DFT results

We ran B3LYP-D4/C-PCM on the first activated complex formed as HCl splits the aluminum–phosphorus bond of AlCl2(H2O)-PH2 (a cluster mimicking AlP) in aqueous solution (3 further explicit waters, etchant at 1 mol/L, its parts already together, a path on which the metal first binds the new group; at this point: H transfer) and found that its Al-P distance (bond to the leaving group) is 2.369 Å and its magnitude of the imaginary frequency is 1040 cm-1.